Computed values

bare Mo(110), Co atom (bonded to H and 4 C, and to 3 Mo of the surface) of intact adsorbed dicobalt hexacarbonyl tert-butylacetylene, coverage 0.65 per nm² by RPBE ΔSCF on r²SCAN+rVV10 geometries (remark: not checked against measurements; partly dissociated, with a bond stretched by over 18%; less sure for a transition metal in a compound) → core-level Co 2p3/2 binding-energy shift (relative to Co bonded to 5 C and Co in gaseous CCTBA, after adding the adsorbate-free surface's work function) -2.96 eV
bare Co(0001), surface Co atom (bonded to 9 Co, and to Br of the adsorbate; level with the adsorbate-free surface's top heavy atom; one of 8 alike) beside reacted SiBr4 (split into BrSi (on Co) and 3 × Br (on Co)), coverage 1.19 per nm² by PBEsol ΔSCF on r²SCAN+rVV10 geometries (remark: its lab check passed, but had no case like this; other products may be lower; about the mean of a spin-split line) → binding energy offset of the cobalt 2p3/2 photoemission peak from the substrate's own peak -0.19 eV
clean RuAl(110), Co atom (bonded to 4 C and Co, and to 2 Al of the surface) of intact adsorbed dicobalt hexacarbonyl tert-butylacetylene, θ = 1.00 nm⁻² by PBEsol ΔSCF on r²SCAN+rVV10 geometries (remark: not checked against measurements; partly dissociated, with a bond stretched by over 18%; at best metastable, as a reacted form is lower; less sure for a transition metal in a compound) → core-level Co 2p3/2 binding-energy shift (relative to Co bonded to 5 C and Co in gaseous CCTBA, after adding the adsorbate-free surface's work function) -3.15 eV
hydroxylated α-Al2O3(0001), with 15.3 bridging OH per nm², Co atom (in a molecule with no bond to the surface; bonded to 7 C) of intact adsorbed CoCp(CO)2, coverage 0.73 per nm² by PBEsol ΔSCF on r²SCAN+rVV10 geometries (remark: not checked against measurements; less sure for a transition metal in a compound) → Co 2p3/2 XPS binding-energy shift relative to the Co with 7 C neighbours in gas-phase CoCp(CO)2 -0.74 eV
pristine monoclinic ZrO2(-111), Co atom (in C12H10Co2O6; bonded to 6 C and Co) of reacted dicobalt hexacarbonyl tert-butylacetylene (rearranged), θ = 0.75 nm⁻² by r²SCAN ΔSCF on r²SCAN+rVV10 geometries (remark: not checked against measurements; other products may be lower; less sure for a transition metal in a compound) → core-level Co 2p3/2 binding-energy shift (relative to Co bonded to 5 C and Co in gaseous CCTBA) -0.43 eV, initial-state part of the Co 2p3/2 shift (relative to Co bonded to 5 C and Co in gaseous CCTBA) 0.66 eV, final-state (screening) part of the Co 2p3/2 shift (relative to Co bonded to 5 C and Co in gaseous CCTBA) -1.09 eV
α-cristobalite SiO2(101) with 4.9 single silanols per nm², Co atom (in CHCoO2; bonded to 2 O and C, and to 2 O of the surface) of the adsorbed product of the step O-Co(C5H5)* + HCOOH → O-Co(O2CH)* + CpH (earlier: CoCp2 binds at O-H and loses Cp as CpH), coverage 0.61 per nm² by HSE06 ΔSCF on r²SCAN+rVV10 geometries (remark: not checked against measurements; the product may have lower forms; less sure, as electrons probably drifted into a level that the hole pulls down; about the mean of a spin-split line; functionals disagree widely; less sure for a transition metal in a compound) → Co 2p3/2 XPS binding-energy shift relative to the Co with 7 C neighbours in gas-phase CoCp(CO)2 2.52 eV
Ir(111), with a quarter layer of O in fcc hollows (2×2), Co atom (bonded to H, 5 C and Co) of intact adsorbed dicobalt hexacarbonyl tert-butylacetylene, coverage 0.98 per nm² by PBEsol ΔSCF on r²SCAN+rVV10 geometries (remark: not checked against measurements; at best metastable, as a reacted form is lower; less sure for a transition metal in a compound) → core-level Co 2p3/2 binding-energy shift (relative to Co bonded to 5 C and Co in gaseous CCTBA, after adding the adsorbate-free surface's work function) -1.26 eV
clean CoSi2(111) with the surface stacking sequence Si/Co/Si, surface Co atom (bonded to 7 Si, and to Ru of the adsorbate; 0.7 Å below the adsorbate-free surface's top heavy atom) beside intact adsorbed RuO4, θ = 0.91 nm⁻² by r²SCAN ΔSCF on r²SCAN+rVV10 geometries (remark: its lab check passed, but had no case like this; partly dissociated, with a bond stretched by over 18%; may be in another magnetic state; at best metastable, as a reacted form is lower; a bond of the surface opens) → binding energy offset of the cobalt 2p3/2 photoemission peak from the substrate's own peak -0.56 eV, Co 2p3/2 BE shift from the substrate line (initial-state part only) 0.05 eV, final-state term of ΔEB(Co 2p3/2) relative to the substrate peak -0.61 eV